Compound & Symmetry & System & Theory & Remark & ⟨ε∞⟩ & Directionally averaged long-wavelength refractive index \\
\hline
MgZn5S4Te2 & Cm & at the lattice parameters of CdZn5S4Te2 & DFT-PBEsol & doubtful & 6.739 & 2.596 \\